| compound | space group | theory | volume [Å³ per atom] |
|---|---|---|---|
| PbTeO4 | Pbcn | r²SCAN | 15.9 |
| tetragonal Fe<sub>6</sub>CoIn | P4/mmm | r²SCAN | 12.7 |
| Zr2InN | P63/mmc | r2SCAN+rVV10 | 17.3 |
| Hf2In4Ga | P4/mbm | r²SCAN | 22.2 |